DFT results

Formula	System	Functional	Remark	Result
amorphous InGaZnO4	O atom (bonded to 2 In and 1 Ga; 2.82 Å from the defect) at interstitial H (charge -1; as H on metal; nearest metals Ga at 1.6 Å, Zn at 2.9 Å, Ga at 3.2 Å, In at 3.2 Å and Ga at 3.3 Å)	HSE06 on r2SCAN geometries	such values missed their lab check; a learned potential made the glass; usually not the lowest form at this charge	quadrupole coupling C_Q of ¹⁷O 3.98 MHz
α-quartz SiO2(0001) with initially 9.7 Q2 silanols (OH groups) per nm², after 2.8 HF per nm² have adsorbed	removal of one surface atom as SiF4(g), 1.44 nm² supercell	HSE06//r2SCAN+rVV10	not checked against measurements; an upper bound	removal energy (at the easiest site found, with any ligands taken from the surface) 13.19 eV